{"compound": "SiH2I2 adsorbed on Si-terminated MnP-type RhSi(011) (axes b < a < c) precovered with 4.4 PF3 per nm²", "system": "lateral cell area: 1.58 nm²", "method": "rev-vdW-DF2", "remark": "this method missed its lab check on clean surfaces; an adsorbed state may be short-lived; it may split as it lands; it binds differently on the clean surface", "change in adsorption energy from the clean surface (positive if weaker) [eV]": 0.41}
{"compound": "polar orthorhombic (Pca21) Hf₀.₅Zr₀.₅O₂ with Er on 6.25% of the cation sites and compensating vacancies on 1.56% of the O sites", "system": "biaxially strained (-2%) (001) film, single Hf₁₅Zr₁₅Er₂O₆₃ SQS, coherent polarization reversal, O-crossing path through Pbcm (cation planes traversed)", "method": "HSE06 on r2SCAN+rVV10 geometries", "remark": "4f levels left out", "calculated band gap (at the transition state) [eV]": 4.66}